DFT results

initially bare Al(110), then modified (added Cl: 4.4 per nm²), recoil ejection of Cl from the surface, kick along the outward normal to the Cl atom, which has 1 Cl-Al bond to the surface and is outermost, 0.90 nm² cell at 0 K, one trajectory after a recoil of 4.973 eV by r²SCAN molecular dynamics → local magnetic moment in the atomic spheres of the Cl at 116.24 fs 0.36 μ_B
non-crystalline HfO2 bearing 6.7 OH nm⁻², then with Cl in place of OH at 5.0 nm⁻², recoil ejection of Cl from the surface, kick along the outward normal to the Cl atom, which has 3 Cl-Hf bonds to the surface and lies 2.01 Å below the highest atom, 1.19 nm² cell at 0 K, one trajectory after a recoil of 7.69 eV by r²SCAN molecular dynamics (remark: the fragment may still share charge with the slab where its flight was stopped; a learned potential made the glass) → local magnetic moment in the atomic spheres of the Cl at 75.82 fs 0.00 μ_B, local magnetic moment in the atomic spheres of the Cl at 90.82 fs 0.00 μ_B, local magnetic moment in the atomic spheres of the Cl at 105.82 fs 0.24 μ_B